Calculated properties

1. Y2Rh3Zn [R-3m]: r2SCAN room-temperature resistivity 30.5 μΩ-cm
2. ZrGe [Cmcm, #63]: r2SCAN room-temperature resistivity 26.6 μΩ-cm [measured: ZrGe (Pnma): resistivity = 61.8 μΩ cm (298 K)]